{"compound": "benzotriazole adsorbed on bare Si(100), with buckled dimers (p(2×2))", "system": "adsorbed as the whole molecule, 0.85 per square nanometre", "method": "r2SCAN+rVV10", "remark": "this method missed its lab check", "adsorption energy (negative if bound) [eV]": -2.22}
{"compound": "dehydrated amorphous SiO2 with strained, exposed Si sites and 1.4 free OH/nm²", "system": "Ga atom (in C4H10Ga; bonded to 2 C, and to O of the surface) of reacted GaEt3 (split into C4H10Ga (on O) and C2H5 (on Si)), adsorbed at a surface density of 0.69 × 10¹⁴ per cm²", "method": "HSE06 ΔSCF on r2SCAN+rVV10 geometries", "remark": "its lab check passed, but had no case like this; one small patch, and a learned potential made the glass; the surface is metastable, as it has a lower form; its calibration, in a metal, may not carry over; other products may be lower", "core-level Ga 2p3/2 binding energy (from the vacuum level of the adsorbate-free surface, calibrated to one measured line) [eV]": 1123.31}
{"compound": "interstitial oxygen in amorphous indium zinc oxide (In:Zn = 1:3)", "system": "at a site where it rests at charge 0 as a peroxide ion, with O bonded to Zn at 2.08 Å, In at 2.27 Å, and O bonded to Zn at 2.02 Å, Zn at 2.02 Å, Zn at 2.05 Å, Fermi level at the conduction band minimum, against ½O2", "method": "HSE06 (relaxed in HSE06)", "remark": "a learned potential made the glass; not checked against measurements, and a related check on crystals missed; one site in one model", "formation energy (charge 0) [eV]": 1.00}
{"compound": "PH2 on a NiSi(010) surface terminated by both Ni and Si atoms (indexed with b < a < c)", "method": "rev-vdW-DF2", "shortest bond from adsorbate P to surface Ni [Å]": 2.25, "shortest bond from adsorbate P to surface Si [Å]": 2.33, "P-H bond length within the adsorbate [Å]": 1.43}
{"compound": "baddeleyite (zirconium oxide)", "system": "Fe incorporated on the Zr sublattice (Fe(Zr)), charge 0, spin 2, about C1 symmetry, nucleus: O with 1 Fe at 2.03 Å and 2 Zr at 2.08 to 2.14 Å, 2.03 Å from the atom with the most spin", "method": "PBEsol on HSE06 geometries", "remark": "the ground state is unsure", "isotropic ¹⁷O hyperfine coupling a [MHz]": -18.0, "axial ¹⁷O hyperfine coupling b (A∥ = a + 2b) [MHz]": -3.47, "quadrupole coupling eQVzz/h of ¹⁷O [MHz]": -2.45, "net spin on the atom (in its Voronoi cell) [electrons]": 0.194}
{"compound": "reaction Si2H6* + Cl* → SiH3SiH2* + HCl* on Ru/Si-terminated CsCl-type RuSi(110)", "method": "harmonic transition-state theory on rev-vdW-DF2", "remark": "this method missed its lab check on barriers; an adsorbate has partly split", "log10 of the forward rate constant in s⁻¹ (200 °C, per site at unit coverages)": 4.9, "log10 of the forward rate constant in s⁻¹ (300 °C, per site at unit coverages)": 6.6, "log10 of the forward rate constant in s⁻¹ (400 °C, per site at unit coverages)": 7.6}
{"compound": "amorphous Al2O3 with 7.2 OH per nm²", "system": "(tert-butyl)phosphine adsorbed, 1.11 nm² cell", "method": "transition-state theory on optB88-vdW//r2SCAN+rVV10", "remark": "not checked against measurements; one patch of a glass that a learned potential made; the slab has a lower form", "Arrhenius activation energy of molecular desorption (250 °C) [eV]": 0.90, "log10 of the rate constant of molecular desorption in s⁻¹ (150 °C)": 6.4, "log10 of the rate constant of molecular desorption in s⁻¹ (250 °C)": 8.5, "log10 of the rate constant of molecular desorption in s⁻¹ (350 °C)": 9.9, "log10 of the rate constant of molecular desorption in s⁻¹ (450 °C)": 10.8}
{"compound": "wurtzite AlN with Be on 8.33% of the cation sites and O on 8.33% of the anion sites", "system": "stress-free, one quasi-random Al44Be4N44O4 cell", "method": "r2SCAN+rVV10", "effective coordination number of O": 3.0, "mean bond length of O [Å]": 1.829}
{"compound": "a-InGaO (In:Ga = 3:1)", "system": "O atom (neighbours In at 2.00 Å (which has 5 O), In at 2.07 Å (5 O), In at 2.10 Å (6 O)), no defects, quench #2", "method": "LAK ΔSCF on r2SCAN geometries", "remark": "not checked against measurements; a learned potential made the glass", "core-level O 1s binding-energy shift (relative to its element's mean in the defect-free film) [eV]": -0.19}
{"compound": "clean amorphous HfO2 surface", "system": "etch step CH3Cl(g) → CH3 (on 1 O) + Cl (on 1 Hf) (CH3Cl breaking its C-Cl bond), 1.19 nm^2 surface supercell", "method": "ωB97M-V//r2SCAN+rVV10", "remark": "not checked against measurements; one patch of a glass that a learned potential made", "adsorption energy before reaction (negative if bound) [eV]": -1.07, "reaction energy (from the separated reactants to the product) [eV]": -1.86}
{"compound": "W(110) (clean surface)", "system": "reaction Mo(MeCp)(CO)2(NO) → O* + C8H7MoNO2* (Mo(MeCp)(CO)2(NO) = dicarbonyl(methylcyclopentadienyl)(nitrosyl)molybdenum) at a full inhibitor layer of bis(dimethylamino)dimethylsilane (bound by SiMe2(NMe2)2 → SiC4H12N* + C2H6N*; 1.3 per nm²), 1.48 nm² supercell, gas pressure 10 Pa", "method": "transition-state theory on optB88-vdW//r2SCAN+rVV10", "remark": "not checked against measurements; a spectator ligand has slipped on or left its metal; an unconfirmed saddle; the inhibitors move aside, over an unknown barrier; with estimated vibrations", "log10 of the net rate per site in s⁻¹, ignoring competing reactions (150 °C)": 2.5, "log10 of the net rate per site in s⁻¹, ignoring competing reactions (250 °C)": 1.0, "log10 of the net rate per site in s⁻¹, ignoring competing reactions (350 °C)": 0.1}
{"compound": "the gas-phase dissociative ionization e⁻ + AlMe(OSiMe3) → Al(OSiMe3)⁺ + CH3 + 2 e⁻", "method": "r2SCAN-D4//ωB97X-D3(BJ)", "remark": "not checked against measurements", "thermochemical threshold energy at 0 K [eV]": 9.79}
{"compound": "decomposition of surface-bound C2H6 to 2 surface-bound CH3 fragments on the Mo(111) facet", "method": "rev-vdW-DF2", "C-C distance in the transition state (breaking bond) [Å]": 2.17, "magnitude of the transition state's imaginary frequency (rigid slab) [cm-1]": 488, "net Bader charge on the adsorbate in the transition state [e]": -0.48, "zero-point correction to the forward barrier [eV]": -0.23}
{"compound": "amorphous Si2N2O with surface coverages of 1.7 nm⁻² for NH2, 3.4 nm⁻² for OH and 3.4 nm⁻² for NH", "system": "Si2H6 adsorbed, simulation cell cross-section 1.18 nm²", "method": "transition-state theory on optB88-vdW//r2SCAN+rVV10", "remark": "not checked against measurements; one patch of a glass that a learned potential made; the slab has a lower form", "Arrhenius activation energy of molecular desorption (250 °C) [eV]": 0.46, "log10 of the rate constant of molecular desorption in s⁻¹ (150 °C)": 10.2, "log10 of the rate constant of molecular desorption in s⁻¹ (250 °C)": 11.2, "log10 of the rate constant of molecular desorption in s⁻¹ (350 °C)": 11.9, "log10 of the rate constant of molecular desorption in s⁻¹ (450 °C)": 12.4}
{"compound": "gaseous CH3C(O)CHCCH2", "system": "N2 bath gas at 100 Pa, reactant at 10 Pa", "method": "unimolecular rate theory on r2SCAN-D4//PBE0-D3(BJ)", "remark": "the same calculation in ωB97M-V missed its lab check on main-group rates; faster routes may be missing", "log10 of an upper bound on the total one-step unimolecular decomposition rate in s⁻¹ (100 °C)": -22.5, "log10 of an upper bound on the total one-step unimolecular decomposition rate in s⁻¹ (200 °C)": -13.6, "log10 of an upper bound on the total one-step unimolecular decomposition rate in s⁻¹ (300 °C)": -7.8, "log10 of an upper bound on the total one-step unimolecular decomposition rate in s⁻¹ (400 °C)": -3.8, "temperature at which an upper bound on the total one-step unimolecular decomposition rate reaches 0.01 s⁻¹ [°C]": 460}
{"compound": "F_O defect in amorphous InGaZnO4", "system": "fourfold O site in the pristine host with Ga at 1.83 Å and In at 2.11, 2.18 and 2.27 Å, EF = EC, ½F2 and ½O2 as references", "method": "HSE06", "remark": "a learned potential made the glass; not checked against measurements; one site in one model; includes a lasting rearrangement of the glass", "formation energy (charge -1) [eV]": 1.06}
{"compound": "aluminum arsenide", "system": "Be incorporated on the Al sublattice (Be(Al)), q = -1, without phonon-carrier scattering", "method": "PBEsol (partly with r2SCAN force constants) + T-matrix and Boltzmann transport", "remark": "the same calculation in r2SCAN missed its lab check on dopants that give free carriers; the defect's scattering is probably a little low", "lattice thermal conductivity at 300 K (1e17 defects/cm³) [W/(m K)]": 70.5, "lattice thermal conductivity at 300 K (1e18 defects/cm³) [W/(m K)]": 70.3, "lattice thermal conductivity at 300 K (1e19 defects/cm³) [W/(m K)]": 68.5, "lattice thermal conductivity at 300 K (1e20 defects/cm³) [W/(m K)]": 57.0, "lattice thermal conductivity at 300 K (1e21 defects/cm³) [W/(m K)]": 31.6}
{"compound": "clean Cu(111) slab", "system": "etch step CH3Cl(g) → CH3 (on 3 Cu) + Cl (on 3 Cu) (CH3Cl breaking its C-Cl bond), 0.88 nm^2 surface supercell", "method": "transition-state theory on RPBE//r2SCAN+rVV10", "remark": "not checked against measurements", "log10 of the rate of crossing the barrier in s⁻¹ (from the gas at 1 Torr, per free site, 25 °C)": -14.7, "log10 of the rate of crossing the barrier in s⁻¹ (from the gas at 1 Torr, per free site, 250 °C)": -6.8, "log10 of the rate of crossing the barrier in s⁻¹ (from the gas at 1 Torr, per free site, 600 °C)": -2.4}
{"compound": "scandium aluminum nitride (ScAl7N8)", "space_group": "Cm", "system": "Re incorporated on the Sc sublattice (Re(Sc)), ordered phase of the alloy", "method": "r2SCAN with HSE06 band edges", "lowest stable charge [e]": -2}
{"compound": "Li and P co-doped wurtzite AlN (16.7% and 16.7% of cation sites, respectively)", "system": "no applied stress, one SQS realization with cell contents Al32Li8P8N48", "method": "r2SCAN+rVV10", "longitudinal sound speed along c at open circuit [km/s]": 9.59}
{"compound": "p(2×2) asymmetric-dimer phase of clean Si0.5Ge0.5(100)", "system": "surface Ge atom (bonded to 3 Si, and to Si of the adsorbate; 0.5 Å below the adsorbate-free surface's top heavy atom) beside reacted SiHCl3 (split into Cl2HSi (on Ge) and Cl (on Si)), adsorbed at a surface density of 0.82 × 10¹⁴ per cm²", "method": "r2SCAN+rVV10", "remark": "one random arrangement of the alloy; other products may be lower", "shortest bond length Ge-Si [Å]": 2.40, "longest bond length Ge-Si [Å]": 2.45, "bond length Ge-Si (to the adsorbate) [Å]": 2.36}
{"compound": "clean GaN (10-10)", "system": "neutral Si atom on Ga's site, periodic surface cell, 1.32 nm²", "method": "RPBE//r2SCAN+rVV10", "remark": "r2SCAN+rVV10 missed its lab check; the reference has a trapped carrier, so it depends on that one's depth", "segregation energy from the sixth atomic layer to the top atomic layer (negative if favourable) [eV]": -0.13, "segregation energy from the sixth atomic layer to the second atomic layer (negative if favourable) [eV]": -1.07, "segregation energy from the sixth atomic layer to the third atomic layer (negative if favourable) [eV]": -0.23, "segregation energy from the sixth atomic layer to the fourth atomic layer (negative if favourable) [eV]": -0.31}
{"compound": "gallium aluminum nitride (GaAl7N8)", "space_group": "Cm", "system": "Ru incorporated on the Ga sublattice (Ru(Ga)), ordered phase of the alloy", "method": "r2SCAN", "remark": "this charge state isn't settled", "distance from the Ru atom to its nearest neighbour, N (charge -1) [Å]": 2.08, "displacement of the Ru atom from the lattice site (charge -1) [Å]": 0.21}
{"compound": "a-Si:H with C_H = 10 at.% (simulation cell: H12Si108)", "system": "reaction Si-H + H2 → Si-H + H2 of one molecule with one Si-H bond, cleaving one typical 1.5 Å bond, attacked Si center with r_Si–H = 1.50 Å and r_Si–Si = 2.33/2.35/2.48 Å, leaving H coordinated by 1 Si", "method": "r2SCAN+rVV10", "remark": "barely checked against measurements; a learned potential made the glass; other bonds change too; probably about 0.2 eV too low, to judge by coupled cluster on molecules", "activation barrier (from the molecule's lowest state beside the bond) [eV]": 2.25}
{"compound": "the reaction RuO3* → RuO2* + O* on Ru(10-15)", "method": "rev-vdW-DF2", "remark": "this method puts whole depositions too far uphill", "reaction energy (each species adsorbed separately) [eV]": -1.00}
{"compound": "a single Cu adatom on bare α-MoO3(010)", "system": "unreacted with the surface", "method": "rev-vdW-DF2", "remark": "the same calculation in r2SCAN+rVV10 missed its lab check", "binding energy against the free atom (positive if bound) [eV]": 2.71}
{"compound": "diruthenium phosphide", "space_group": "Pnma", "system": "crystal structure from r2SCAN, cell edges b, a, c in order of increasing length", "method": "HSE06 + Boltzmann transport with a constant mean free path", "remark": "not checked against measurements", "transverse orbital magnetoresistance Δρ/ρ (averaged over three axes, with field times mean free path at 100 T nm) [%]": 2.6, "transverse orbital magnetoresistance Δρ/ρ (averaged over three axes, with field times mean free path at 1000 T nm) [%]": 75, "longitudinal orbital magnetoresistance Δρ/ρ (averaged over three axes, with field times mean free path at 100 T nm) [%]": 1.2, "longitudinal orbital magnetoresistance Δρ/ρ (averaged over three axes, with field times mean free path at 1000 T nm) [%]": 18}
{"compound": "NbRh3", "space_group": "Pm-3m", "system": "(001) top surface, current in that plane and perpendicular to [100], single crystal with fully diffuse surfaces", "method": "r2SCAN + a Boltzmann size-effect model", "remark": "not checked against measurements; its bulk resistivity comes from a calculation that missed its lab check", "thin-film resistivity at 295 K (5 nm thick) [μΩ cm]": 17.7, "thin-film resistivity at 295 K (10 nm thick) [μΩ cm]": 13.2, "thin-film resistivity at 295 K (20 nm thick) [μΩ cm]": 10.8}
{"compound": "aluminum nitride", "space_group": "P63mc", "system": "(10-10) cleavage through a layer of substitutional In on Al sites, B4 structure, planar density of indium atoms 1.62/nm², equivalent to 1 in 4 primitive cells of the plane, zero net cell charge, atomic layers 1.79 Å apart at the cleavage plane, each half ending in Al and N", "method": "r2SCAN", "remark": "on a k-mesh that may miss the band edges", "computed band gap (at a rigid opening of 0.25 Å) [eV]": 4.25, "computed band gap (at a rigid opening of 0.45 Å) [eV]": 3.92, "computed band gap (at a rigid opening of 0.65 Å) [eV]": 3.55, "computed band gap (at a rigid opening of 0.9 Å) [eV]": 3.03, "computed band gap (at a rigid opening of 1.4 Å) [eV]": 2.16, "computed band gap (at a rigid opening of 2.2 Å) [eV]": 1.53}
{"compound": "Si–O bond cleavage in Si(OSiH3)2(OH)-OSiH3 (SiO2 cluster model) by acetic acid in aqueous solution", "system": "plus 3 explicit H2O, etchant conc. 1 M, proceeding associatively", "method": "ωB97M-V/SMD//B3LYP-D4", "remark": "this method missed its lab check", "electronic energy of the product complex relative to the separated reactants [kJ/mol]": -7.8}
{"compound": "strontium silver silicide (SrAg2Si2)", "space_group": "I4/mmm", "method": "r2SCAN", "remark": "not checked against measurements", "product ρλ of resistivity and mean free path (constant mean free path, along a) [×10⁻¹⁶ Ω m²]": 17.5, "product ρλ of resistivity and mean free path (constant mean free path, along c) [×10⁻¹⁶ Ω m²]": 12.5, "product ρλ of resistivity and mean free path (constant mean free path, averaged over directions) [×10⁻¹⁶ Ω m²]": 15.4}
{"compound": "wurtzite GaN with Lu on 8.33% of the cation sites", "system": "(0001) film at +3% biaxial strain, one quasi-random Ga44Lu4N48 cell", "method": "r2SCAN+rVV10", "remark": "this method missed its lab check", "optical permittivity perpendicular to c": 5.78, "optical permittivity along c": 5.76}